With LDA on r2SCAN+rVV10 geometries, we obtain for a freestanding (10-10)-oriented film of wurtzite ZnO (P63mc, 6 cation layers thick) ((2×1) surface cell of 34 Å², 3 H$_2$O adsorbed per side) (remark: the same calculation in r2SCAN+rVV10 missed its lab check) a surface energy (mean of both faces, relative to the crystal and free H2O at 0 K) of -0.97 J/m2 and an energy change from the bare film (per H2O taken up, negative if favorable) of -1.472 eV. With r2SCAN+rVV10, we obtain for the reaction O-H* + Ru(cymene)(chd) → O-Ru(cymene)(chd·H)* (Ru(cymene)(chd) = (1,3-cyclohexadiene)(p-cymene)ruthenium) on amorphous SiO2 with 4.1 OH per nm² (1.45 nm² cell) (remark: not checked against measurements; one patch of a glass that a learned potential made; the slab has a lower form) a reaction energy (from the separated reactants to the adsorbed products) of -1.26 eV. With r2SCAN+rVV10, we obtain for the etch step (*N)2(*NH)Si(OH) + H2O(g) → (*N)2Si(OH)2···*NH2 (H2O adding across the Si-N back bond (to *NH)) on β-Si$_3$N$_4$(0001) surface with 6.0 OH groups and 6.0 NH groups per nm² (supercell cross-section 1.50 nm²) (remark: one edge is a state of the slab's back; the surface is metastable, as it has a lower form) a highest occupied level of the slab (before the step, relative to vacuum) of -6.62 eV and a lowest unoccupied level of the slab (before the step, relative to vacuum) of -1.99 eV. Calculations on Ni on Rh's site in RhSi (Pnma) with RPBE + defect scattering theory (remark: not checked against measurements; only the initial slope, as a whole at.% may add far less) yield a residual resistivity in the dilute limit (averaged over directions) of 52.2 μΩ cm per at.%. Calculations on Se replacing N at the I$_1$ fault, (0001) plane, in hexagonal GaN (P6$_3$mc) (charge state +1) with r²SCAN (remark: not checked against measurements) yield a segregation energy (on the site nearest the fault plane, negative if bound, from the side of the polar fault on which the guest's energy is lower) of 0.019 eV and a segregation energy (on the lowest site near the fault, negative if bound, from the side of the polar fault on which the guest's energy is lower) of -0.031 eV. Calculations on the aqueous cleavage of the Si-N bond of Si(OH)3-N(CH3)2 (a cluster model of SiCN) by water (3 further explicit waters, in pure water, an alternative to the lowest path found, associative path) with ωB97M-V/SMD//B3LYP-D4 (remark: this method missed its lab check; ωB97M-V's Si-N barriers are far below those from measured etch rates) yield a Gibbs energy barrier at 25 °C (largest rise from the reactants or any minimum reached first) of 49.3 kJ/mol. With PBEsol, we obtain for Al$_{0.83}$Sc$_{0.17}$N (wurtzite), Ga content 33.3% of cation sites (stress-free, Al$_{24}$Ga$_{16}$Sc$_8$N$_{48}$ SQS supercell, one configuration) (remark: the same calculation in r2SCAN+rVV10 missed its lab check) an optical permittivity perpendicular to c of 5.39 and an optical permittivity along c of 5.60. Calculations on a pair made of the O self-interstitial and a Ti-for-In substitution (O$_{\mathrm{i}}$–Ti$_{\mathrm{In}}$) in c-In$_2$O$_3$ (charge 0, spin 1/2, on the In site with 6 O at a mean 2.19 Å, about C1 symmetry, nucleus: O with 1 Ti at 1.95 Å, 1 O at 2.04 Å and 2 In at 2.12 to 2.23 Å, 2.04 Å from the atom with the most spin) with HSE06 (remark: this charge is never the stable one) yield an isotropic ¹⁷O hyperfine coupling a of -75.5 MHz, an axial ¹⁷O hyperfine coupling b (A∥ = a + 2b) of -74.4 MHz, a quadrupole coupling eQVzz/h of ¹⁷O of -4.39 MHz, a field-gradient asymmetry η of 0.43, a net spin on the atom (in its Voronoi cell) of 0.456 electrons and a net s spin on the atom (in its PAW sphere) of 0.012 electrons.